TASK run on interstitial O near the interface of amorphous HfO2 on amorphous In2O3, 3.0 Å into the amorphous HfO2 from interface 2, bonded to 3 Hf + 1 O at charge 0, bonded to 3 Hf at charge -2 (remark: one site in one model; a metastable level in HSE06; the same calculation in HSE06 missed its lab check) finished: thermodynamic transition level ε(0/-1) relative to the valence band maximum of amorphous In2O3 = 1.32 eV, thermodynamic transition level ε(-1/-2) relative to the valence band maximum of amorphous In2O3 = 0.91 eV